[HSE06 hybrid DFT] zinc-blende Si0.5Ge0.5 (F-43m), Pd_Si defect, an ordered alloy, charge +1, spin 1/2, about C3v symmetry, nucleus: Pd with 4 Ge at 2.43 to 2.45 Å, part of the defect, 2.43 Å from the atom with the most spin (remark: sensitive to the k-mesh): net spin on the atom (in its Voronoi cell) = 0.196 electrons, net p spin on the atom (in its PAW sphere) = 0.032 electrons, net d spin on the atom (in its PAW sphere) = 0.064 electrons
[r2SCAN meta-GGA] HfZrO4 (Pc), Au on Hf's site, net spin 0 μB at charge -3 and 1 μB at charge -4 (remark: it has rearranged away from the named sites; one charge is never the lowest (negative U); such values missed their lab check): relaxation energy (charge -3, from the geometry of charge -4) = 1.40 eV, Huang Rhys factor (charge -3, from the geometry of charge -4) = 94, effective phonon energy (charge -3, along the -3/-4 configuration coordinate) = 12 meV, effective phonon energy (charge -4, along the -3/-4 configuration coordinate) = 17 meV
[HSE06 hybrid DFT] MgO (Fm-3m), N on O's site next to a vacancy of O, charge 0, spin 1/2, about C2v symmetry, nucleus: O with 6 Mg at 2.09 to 2.14 Å, 2.09 Å from the atom with the most spin: principal ¹⁷O hyperfine value (smallest in size) = -14.1 MHz, principal ¹⁷O hyperfine value (middle in size) = -14.1 MHz, principal ¹⁷O hyperfine value (largest in size) = -23.8 MHz, core-polarization part of the isotropic ¹⁷O hyperfine coupling = 2.29 MHz
[transition-state theory on HSE06//r²SCAN+rVV10 with r²SCAN+rVV10's prefactor] a single Pb adatom on monolayer 1T-HfS2 (remark: the same calculation in r2SCAN+rVV10 missed its lab check on barriers; the program warned about an electronic state; may depend on the cell and k-mesh): rate per path of hopping in the easiest direction (25 °C) = 9.8e+06 s⁻¹, rate per path of hopping in the easiest direction (100 °C) = 1.2e+08 s⁻¹, rate per path of hopping in the easiest direction (250 °C) = 2.2e+09 s⁻¹, rate per path of hopping in the easiest direction (400 °C) = 1.1e+10 s⁻¹
[HSE06 (relaxed in HSE06)] substitutional N on the O site in amorphous Ga-Zn-O (Ga:Zn = 5:1) (remark: a learned potential made the glass; not checked against measurements, and a related check on crystals missed): standard deviation over sites of the reaction energy of filling the O vacancy (from ½N2, charge 0 when empty and -1 when filled, Fermi level at the conduction band minimum) = 0.42 eV
[transition-state theory on rev-vdW-DF2//r²SCAN+rVV10] otherwise bare GaN(10-10), reaction NH3(g) + C2H5* → NH2* + C2H6(g) (exchange with a surface group; the molecule's H atom bonds to the surface group's C atom, and the rest of the molecule stays on the surface) at a surface Ga atom, neighbouring N site occupied by H, cell area 1.32 nm² (remark: not checked against measurements): log10 of the rate of crossing the barrier in s⁻¹ (from the gas at 1 Torr, per free site, 700 °C) = 2.0, log10 of the rate of crossing the barrier in s⁻¹ (from the gas at 1 Torr, per free site, 900 °C) = 2.1, log10 of the rate of crossing the barrier in s⁻¹ (from the gas at 1 Torr, per free site, 1100 °C) = 2.2, log10 of the rate constant of crossing the barrier in s⁻¹ (from the adsorbed state, 700 °C) = 5.8, log10 of the rate constant of crossing the barrier in s⁻¹ (from the adsorbed state, 900 °C) = 7.1, log10 of the rate constant of crossing the barrier in s⁻¹ (from the adsorbed state, 1100 °C) = 8.0
[optB86b-vdW] bilayer WSi2N4 in the parallel AbBcBbA BcCaCcB configuration, 2 GPa pressure applied perpendicular to the layers, first letter is the lowest site, anion sites in capitals (remark: not checked against measurements): valence band maximum relative to the vacuum above = -5.049 eV, conduction band minimum relative to the vacuum above = -3.216 eV
[r2SCAN meta-GGA] amorphous In-Ga-Zn oxide (In:Ga:Zn = 2:1:2), In atom (neighbours O at 2.07, 2.08, 2.15, 2.20 and 2.21 Å; nearest metal Zn at 2.97 Å; 7.35 Å from the defect) at an O vacancy holding one H (charge 0; as H on metal; the missing O was bonded to 2 Ga and 1 Zn; nearest metals Ga at 1.7 Å, Zn at 1.9 Å, Ga at 2.3 Å, Zn at 3.0 Å and In at 3.4 Å) (remark: a learned potential made the glass; it may ionize in a larger cell; this form is never the stable one in HSE06): net s spin on the atom (in its PAW sphere) = 0.003 electrons, net p spin on the atom (in its PAW sphere) = 0.000 electrons, net d spin on the atom (in its PAW sphere) = 0.000 electrons
[r2SCAN meta-GGA] TiAl (P4/mmm), interstitial He, most stable site, He next to 1 Ti and 4 Al (remark: run without spin, though r2SCAN would give the crystal moments): shortest He-Ti distance = 1.71 Å, shortest He-Al distance = 2.20 Å, distance of He from the nearest ideal Ti site = 1.57 Å
[r2SCAN meta-GGA] a-In-Ga-O (cation ratio In:Ga = 3:1), hydroxyl's O at an O vacancy holding two H (charge +2) (remark: such values missed their lab check; a learned potential made the glass; some sites include a lasting rearrangement of the glass): size of the quadrupole coupling C_Q of ¹⁷O (mean over 8 sites) = 5.09 MHz, size of the quadrupole coupling C_Q of ¹⁷O (lowest of 8 sites) = 3.59 MHz, size of the quadrupole coupling C_Q of ¹⁷O (highest of 8 sites) = 6.28 MHz, scatter (1σ) of the size of the quadrupole coupling C_Q of ¹⁷O (over 8 sites) = 0.92 MHz, size of the quadrupole coupling C_Q of ¹⁷O (mean over the 4 sites where it's bonded to 2 In and 1 Ga) = 5.25 MHz, size of the quadrupole coupling C_Q of ¹⁷O (mean over the 3 sites where it's bonded to 3 In) = 4.79 MHz
[PW6B95-D3(BJ)//ωB97X-D3(BJ)] product adduct in the gas-phase ligand-exchange reaction of W(CH3)6 with BH3 to give WH(CH3)5 and BH2CH3, multiplicity = 1 (remark: not checked against measurements): enthalpy at 298 K relative to the separated reactants = -156.2 kJ/mol
[rev-vdW-DF2 on r²SCAN+rVV10 geometries] BPSG with an atomic ratio B:P:Si = 3:2:14 (modeled as Si28B6P4O75), reaction Si-O + HCl → Si-Cl + H-O of one molecule with one Si-O bond, attack at the Si of one SiO4 unit, 1.61 Å bond taken as typical, leaving O shared by 2 Si with a bridging angle of 147° (remark: the same calculation in r2SCAN+rVV10 missed its lab check on reaction energies; the glass is a bond-switching model): reaction energy (from the free gas and the empty glass, negative if favourable) = 1.23 eV
[PBEsol on HSE06 geometries] ZrSiO4 (I41/amd), Y on Zr's site, charge +1, spin 1, about C1 symmetry, nucleus: O with 1 Si at 1.67 Å, 1 Zr at 2.20 Å and 1 Y at 2.61 Å, with the most spin: isotropic ¹⁷O hyperfine coupling a = -10.7 MHz, axial ¹⁷O hyperfine coupling b (A∥ = a + 2b) = -25.4 MHz, quadrupole coupling eQVzz/h of ¹⁷O = -4.38 MHz, net spin on the atom (in its Voronoi cell) = 0.336 electrons
[r²SCAN on HSE06 geometries] m-zirconia, (Cl_O–Sc_Zr) defect complex, charge -1, spin 1/2, on the O site with 3 Zr at a mean 2.09 Å, about C1 symmetry, nucleus: Zr with 7 O at 2.07 to 2.28 Å, 3.14 Å from the atom with the most spin (remark: hardly checked against measurements for such a metal; much of the isotropic part may be the PAW potential's error; the isotropic part is numerically unsure by about 3 MHz; the orbital term is left out, and may be large; the isotropic part lacks core polarization; in a test radical the isotropic part was over 25% off the all-electron value): isotropic ⁹¹Zr hyperfine coupling a = 28.6 MHz
[RPBE//rev-vdW-DF2] reaction AlH(CH3)2* → AlH(CH3)* + CH3* on Al/Ir-terminated IrAl(110) precovered with 2.9 PF3 per nm², 1.02 nm² of surface per periodic cell (remark: a bond is so stretched that an adsorbate may be little more than its pieces; the layer rearranges into a higher form than its reference, and a lower one may exist): activation barrier from the adsorbed reactant = 0.56 eV, reverse activation barrier from the separately adsorbed products = 1.00 eV
[r²SCAN+rVV10] a shorted capacitor of polar (Pca21) Hf0.5Zr0.5O2 (001) between Hf-ended HfN(111) electrodes, 8 cation planes thick, ordered alloy, rock-salt HfN strained to fit the film, abrupt single-domain model, polarization counted from cubic fluorite, polarized from bottom to top, with one O moved from the film's outermost layer into the electrode at the top interface, one per 79 Å², neutral cell, planes counted from the interface that the polarization points away from (remark: not checked against measurements; the electrode is strained by up to 5.3%; the film became distorted at an interface): defect-induced band shift relative to the Fermi level in cation plane 7 = 0.17 eV, defect-induced band shift relative to the Fermi level in cation plane 8 = 0.16 eV